When tetragonal (P42/nmc) ZrO₂:Cd with Cd at a cation-site fraction of 3.12% and compensating V_O at an O-site fraction of 1.56% (zero pressure, one Zr₃₁CdO₆₃ SQS) is calculated with GGA-PBEsol (remark: not checked against measurements), the shortest lattice parameter of the pseudocubic cell is 5.076 angstrom, the intermediate pseudocubic lattice constant is 5.076 angstrom and the largest pseudocubic lattice parameter is 5.174 angstrom.

We ran r²SCAN on monoclinic Hf₀.₅Zr₀.₅O₂ (P21/c) alloyed with Sn at 6.25% of the metal sites (zero pressure, one Hf₁₅Zr₁₅Sn₂O₆₄ SQS) (remark: not checked against measurements) and found that its shortest lattice parameter of the pseudocubic cell is 5.133 angstrom, its intermediate pseudocubic lattice constant is 5.192 angstrom and its largest pseudocubic lattice parameter is 5.323 angstrom.

We ran LDA on the antipolar Pbca phase of HfO₂ with Ba substituted on 3.12% of the cation sites and 1.56% of the O sites vacant for charge compensation (zero pressure, one Hf₃₁BaO₆₃ SQS) (remark: not checked against measurements) and found that its shortest lattice parameter of the pseudocubic cell is 4.951 angstrom, its intermediate pseudocubic lattice constant is 5.032 angstrom and its largest pseudocubic lattice parameter is 5.198 angstrom.

When (Y, Nb) co-doped monoclinic ZrO₂ (P21/c) with 6.25% Y and 6.25% Nb on the cation sites (epitaxially strained to the (001) plane of the polar phase at -2% biaxial strain, in its own lowest-energy orientation, single Zr₂₈Y₂Nb₂O₆₄ SQS) is calculated with r2SCAN+rVV10 (remark: not checked against measurements), the shortest lattice parameter of the pseudocubic cell is 4.968 angstrom, the intermediate pseudocubic lattice constant is 5.170 angstrom and the largest pseudocubic lattice parameter is 5.362 angstrom.

We ran r2SCAN+rVV10 on orthorhombic Pbcn Hf₀.₅Zr₀.₅O₂ (zero pressure, one Hf₁₆Zr₁₆O₆₄ SQS) and found that its shortest lattice parameter of the pseudocubic cell is 4.951 angstrom, its intermediate pseudocubic lattice constant is 5.205 angstrom and its largest pseudocubic lattice parameter is 5.693 angstrom.

We ran r2SCAN+rVV10 on polar orthorhombic (Pca21) Hf0.5Zr0.5O2 with Gd on 6.25% of the cation sites and compensating vacancies on 1.56% of the O sites (clamped to the polar phase's (001) plane at 0% biaxial strain, in its own lowest orientation, one quasi-random Hf15Zr15Gd2O63 cell) (remark: not checked against measurements) and found that its shortest lattice parameter of the pseudocubic cell is 5.058 angstrom, its intermediate pseudocubic lattice constant is 5.095 angstrom and its largest pseudocubic lattice parameter is 5.269 angstrom.

When tetragonal (P42/nmc) ZrO2 with Ge on 18.8% of the cation sites (stress-free, one quasi-random Zr26Ge6O64 cell) is calculated with HSE06 (remark: not checked against measurements; the tetragonal cell is distorted, and is tetragonal only on average), the shortest lattice parameter of the pseudocubic cell is 5.005 angstrom, the intermediate pseudocubic lattice constant is 5.046 angstrom and the largest pseudocubic lattice parameter is 5.283 angstrom.

When P21/c ZrO₂ (-3% biaxial strain relative to the polar phase's (001) plane, lowest-energy orientation for this phase) is calculated with LDA (remark: not checked against measurements), the shortest lattice parameter of the pseudocubic cell is 4.866 angstrom, the intermediate pseudocubic lattice constant is 5.057 angstrom and the largest pseudocubic lattice parameter is 5.364 angstrom.

We ran r²SCAN on antipolar orthorhombic HfO₂ (space group Pbca) in which yttrium substitutes for 6.25% of the cations and fluorine for 3.12% of the anions (zero pressure, one Hf₃₀Y₂O₆₂F₂ SQS) (remark: not checked against measurements) and found that its shortest lattice parameter of the pseudocubic cell is 5.026 angstrom, its intermediate pseudocubic lattice constant is 5.089 angstrom and its largest pseudocubic lattice parameter is 5.247 angstrom.

We ran GGA-PBEsol on Gd-doped monoclinic ZrO₂ (P21/c) with Gd on 12.5% of cation sites and charge-compensating vacancies on 3.12% of O sites (epitaxially strained to the (111) plane of the polar phase at +2% biaxial strain, in its own lowest-energy orientation, single Zr₂₈Gd₄O₆₂ SQS) (remark: not checked against measurements) and found that its shortest lattice parameter of the pseudocubic cell is 5.036 angstrom, its intermediate pseudocubic lattice constant is 5.168 angstrom and its largest pseudocubic lattice parameter is 5.357 angstrom.

When cation-anion co-doped m-Hf₀.₅Zr₀.₅O₂ (P21/c), Al on 3.12% of cation sites, F on 1.56% of anion sites (zero pressure, one Zr₁₆Hf₁₅AlO₆₃F SQS) is calculated with r2SCAN+rVV10 (remark: not checked against measurements), the shortest lattice parameter of the pseudocubic cell is 5.108 angstrom, the intermediate pseudocubic lattice constant is 5.185 angstrom and the largest pseudocubic lattice parameter is 5.293 angstrom.

We ran r2SCAN+rVV10 on Lu-doped monoclinic ZrO₂ (P21/c) with Lu on 6.25% of cation sites and charge-compensating vacancies on 1.56% of O sites (epitaxially strained to the (111) plane of the polar phase at +2% biaxial strain, in its own lowest-energy orientation, single Zr₃₀Lu₂O₆₃ SQS) (remark: not checked against measurements) and found that its shortest lattice parameter of the pseudocubic cell is 4.990 angstrom, its intermediate pseudocubic lattice constant is 5.145 angstrom and its largest pseudocubic lattice parameter is 5.345 angstrom.

When tetragonal (P42/nmc) HfO₂:Ba with Ba at a cation-site fraction of 3.12% and compensating V_O at an O-site fraction of 1.56% (epitaxially strained to the (111) plane of the polar phase at +3% biaxial strain, in its own lowest-energy orientation, single Hf₃₁BaO₆₃ SQS) is calculated with LDA (remark: not checked against measurements; the tetragonal cell is distorted, and is tetragonal only on average), the shortest lattice parameter of the pseudocubic cell is 5.079 angstrom, the intermediate pseudocubic lattice constant is 5.096 angstrom and the largest pseudocubic lattice parameter is 5.175 angstrom.

We ran LDA on La-doped monoclinic ZrO₂ (P21/c) with La on 6.25% of cation sites and charge-compensating vacancies on 1.56% of O sites (epitaxially strained to the (111) plane of the polar phase at -3% biaxial strain, in its own lowest-energy orientation, single Zr₃₀La₂O₆₃ SQS) (remark: not checked against measurements) and found that its shortest lattice parameter of the pseudocubic cell is 5.083 angstrom, its intermediate pseudocubic lattice constant is 5.099 angstrom and its largest pseudocubic lattice parameter is 5.218 angstrom.

We ran LDA on monoclinic (P21/c) ZrO2 with La on 12.5% of the cation sites and compensating vacancies on 3.12% of the O sites, with the dopants filling adjacent cation planes in turn, normal to the polar phase's b axis (stress-free, Zr28La4O62 cell) (remark: not checked against measurements) and found that its shortest lattice parameter of the pseudocubic cell is 5.162 angstrom, its intermediate pseudocubic lattice constant is 5.204 angstrom and its largest pseudocubic lattice parameter is 5.276 angstrom.

We ran r2SCAN+rVV10 on monoclinic (P21/c) Hf0.5Zr0.5O2 with Tb on 12.5% of the cation sites and compensating vacancies on 3.12% of the O sites (stress-free, one quasi-random Hf14Zr14Tb4O62 cell) (remark: not checked against measurements) and found that its shortest lattice parameter of the pseudocubic cell is 5.162 angstrom, its intermediate pseudocubic lattice constant is 5.227 angstrom and its largest pseudocubic lattice parameter is 5.313 angstrom.

When Fe-doped monoclinic Hf₀.₅Zr₀.₅O₂ (P21/c) with Fe on 6.25% of cation sites and charge-compensating vacancies on 1.56% of O sites (zero pressure, one Hf₁₅Zr₁₅Fe₂O₆₃ SQS) is calculated with r2SCAN+rVV10 (remark: not checked against measurements), the shortest lattice parameter of the pseudocubic cell is 5.111 angstrom, the intermediate pseudocubic lattice constant is 5.181 angstrom and the largest pseudocubic lattice parameter is 5.277 angstrom.

When Co-doped monoclinic HfO₂ (P21/c) with Co on 9.38% of cation sites and charge-compensating vacancies on 4.69% of O sites (zero pressure, one Hf₂₉Co₃O₆₁ SQS) is calculated with r2SCAN+rVV10 (remark: not checked against measurements), the shortest lattice parameter of the pseudocubic cell is 5.107 angstrom, the intermediate pseudocubic lattice constant is 5.121 angstrom and the largest pseudocubic lattice parameter is 5.274 angstrom.

When La,Sc-codoped t-Hf₀.₅Zr₀.₅O₂ (P42/nmc) with 3.12% La and 3.12% Sc on the cation sublattice and 1.56% of O sites vacant for charge compensation (zero pressure, one Hf₁₅Zr₁₅LaScO₆₃ SQS) is calculated with r²SCAN (remark: not checked against measurements; the tetragonal cell is distorted, and is tetragonal only on average), the shortest lattice parameter of the pseudocubic cell is 5.107 angstrom, the intermediate pseudocubic lattice constant is 5.110 angstrom and the largest pseudocubic lattice parameter is 5.215 angstrom.

We ran LDA on Ce-doped polar orthorhombic Hf₀.₅Zr₀.₅O₂ (Pca2₁) with Ce on 6.25% of cation sites (epitaxially strained to the (111) plane of the polar phase at -2% biaxial strain, in its own lowest-energy orientation, single Hf₁₅Zr₁₅Ce₂O₆₄ SQS) (remark: not checked against measurements) and found that its shortest lattice parameter of the pseudocubic cell is 5.001 angstrom, its intermediate pseudocubic lattice constant is 5.015 angstrom and its largest pseudocubic lattice parameter is 5.163 angstrom.

When monoclinic (P21/c) Hf0.5Zr0.5O2 with Sr on 6.25% of the cation sites and compensating vacancies on 3.12% of the O sites (clamped to the polar phase's (001) plane at -2% biaxial strain, in its own lowest orientation, one quasi-random Hf15Zr15Sr2O62 cell) is calculated with LDA (remark: not checked against measurements), the shortest lattice parameter of the pseudocubic cell is 4.902 angstrom, the intermediate pseudocubic lattice constant is 5.115 angstrom and the largest pseudocubic lattice parameter is 5.321 angstrom.

When orthorhombic HfO₂ (space group Pbca, antipolar) (-2% biaxial strain relative to the polar phase's (001) plane, lowest-energy orientation for this phase) is calculated with LDA (remark: not checked against measurements), the shortest lattice parameter of the pseudocubic cell is 4.878 angstrom, the intermediate pseudocubic lattice constant is 5.079 angstrom and the largest pseudocubic lattice parameter is 5.181 angstrom.

We ran GGA-PBEsol on the antipolar Pbca phase of HfO₂ with Mg substituted on 3.12% of the cation sites and 1.56% of the O sites vacant for charge compensation (epitaxially strained to the (001) plane of the polar phase at +3% biaxial strain, in its own lowest-energy orientation, single Hf₃₁MgO₆₃ SQS) (remark: not checked against measurements) and found that its shortest lattice parameter of the pseudocubic cell is 4.878 angstrom, its intermediate pseudocubic lattice constant is 5.166 angstrom and its largest pseudocubic lattice parameter is 5.377 angstrom.

We ran r²SCAN on (Gd, Ta) co-doped monoclinic HfO₂ (P21/c) with 6.25% Gd and 6.25% Ta on the cation sites (zero pressure, one Hf₂₈Gd₂Ta₂O₆₄ SQS) (remark: not checked against measurements) and found that its shortest lattice parameter of the pseudocubic cell is 5.130 angstrom, its intermediate pseudocubic lattice constant is 5.198 angstrom and its largest pseudocubic lattice parameter is 5.308 angstrom.